r2SCAN gives Ba3Al2As4 (space group C2/c) a r2SCAN gap without the coupling of 1.35 eV.